Computed values

[LDA] Pt₃TeSe₃S₂ (space group Cm, No. 8): computed band gap = 0.00 eV
[v2-sregTM] OsGaO₄ (space group P2₁/c, No. 14), +1% biaxial strain in (100), no Poisson relaxation: computed band gap = 0.00 eV
[r2SCAN] Hg₂Zn₂S₃Te (space group R3m, No. 160): average volume per atom = 24.7 Å^3/atom
[LDA] Co₄NiCu (space group P6̄, No. 174): frequency of the lowest Γ-point optical mode (negative values denote imaginary frequencies) = 159.1 cm⁻¹
[vdW-DF2] Hf₄VSSe₉ (space group P3m1, No. 156): density of electronic states g(E) within roughly 0.4 eV on either side of the Fermi level = 0.258 states/eV per atom, spin polarization near E_F = 64.69 %, maximum atom-resolved spin moment = 1.556 μB
[PET-OMat-S (machine-learned potential)] NaLi2AcBi2 (space group P-3m1) (remark: without LO-TO splitting): highest-frequency Γ mode without LO–TO splitting = 304 cm⁻¹
[PET-OMat-S (machine-learned potential)] ScTaRu (space group Pmmm, No. 47): frequency of the lowest Γ-point optical mode (negative values denote imaginary frequencies) = 75.20 cm⁻¹
[MACE-MPA-0+D3(BJ) (machine-learned potential)] CsMg4SbP2 (space group P4/mmm): compression modulus = 29 GPa